Crystal, Space group, Functional, Volume [Å³/atom]
orthorhombic SnVF4, Pna21, r2SCAN+U+rVV10, 13.7